Calculated properties

At the EAM (force field) level, Ni7PtAl4 in Pm (remark: doubtful: it relaxed to a cell whose proportions differ from the given one's by over 8%) shows a bulk modulus of 103 GPa.

At the r2SCAN+SOC level, vanadium incorporated on the P sublattice in chalcopyrite-type CuPN2 (site fraction 1/10) (remark: doubtful: it includes the strain energy of another functional's geometry) shows a substitution energy of -1.39 eV.

At the HSE06 hybrid DFT level, a thin film exposing the (100) face of Ba2TiSe4 (film thickness ~7 Å, plane indexed on the ordered lattice) (remark: doubtful: this k-mesh is coarse for a metal) shows an ionization potential of 4.47 eV.

At the HISS level, the (100) face of MgSnN2 in Pna2_1 (5.9-Å-thick slab) shows an electron affinity of 3.85 eV.

According to BEEF-vdW, Zn incorporated on the Al sublattice (ZnAl) (13-fold site) in Ru5Al6 in C2/m (site fraction 1/18) has a density of states within about 0.4 eV of the Fermi level of 0.805 states/eV per atom.

At the r2SCAN meta-GGA level, S substituting for O in Ba3Ta4O12 in Im-3m (4.17% S) shows a density of states within about 0.4 eV of the Fermi level of 0.186 states/eV per atom.

At the HSE12 level, EuRu2Si2 in I4/mmm shows a volume of 17.8 Å³ per atom.

According to GGA-PBEsol, Nb incorporated on the Sn sublattice (NbSn) in SnSb2Te4 in R-3m (site fraction 1/4) (remark: doubtful: the run may have ended in a false, metastable or unconverged electronic or spin state) has a net spin moment of the cell of 0.000 μB and a largest spin moment on one atom of 0.000 μB.

According to r2SCAN+D3(BJ), As incorporated on the Te sublattice (AsTe) (site 2 of 2) in Pt3Se4Te2 in R3 (site fraction 1/8) has a density of states within about 0.4 eV of the Fermi level of 0.250 states/eV per atom.

At the r2SCAN meta-GGA level, the (100) surface of Pd3Ni in I4/mmm (7.6 Å film) shows a density of states within about 0.2 eV of the Fermi level of 1.029 states/eV per atom, a spin polarisation near the Fermi level of -63.07 % and a largest spin moment on one atom of 1.262 μB.

At the MS-B86bl level, NaMnBi in P4/nmm shows a largest spin moment on one atom of 4.006 μB. As measured, it has an ordered moment of 4.58 μB (PbFCl type, for Mn, extrapolated to 0 K).

According to GGA-PBEsol, the (11-20) face of ordered Ga0.5Al0.5Bi in R3m (6.7-Å-thick slab) has a surface energy of 0.45 J/m².

At the PET-OMat-S (machine-learned potential) level, Ru4Al3Ge3 in Cmmm shows an energy of formation of -0.41 eV per atom.

According to r2SCAN meta-GGA, the (100) face of ZrNb2C2 in Immm (6.4-Å-thick slab) has a surface energy of 3.23 J/m².

According to MS-B86bl, BaAu6Si8 in R-3 has a density of states within about 0.4 eV of the Fermi level of 0.343 states/eV per atom.

According to r2SCAN meta-GGA, Cd4SSeTe2 in Pmmm has a lattice constant a of 4.131 Å, a lattice constant b of 5.846 Å, a lattice constant c of 8.300 Å, a density of 6.760 g/cm³, a mean distance to the nearest neighbour of 2.897 Å and a mean distance from Cd to its 6 nearest neighbours of 2.927 Å.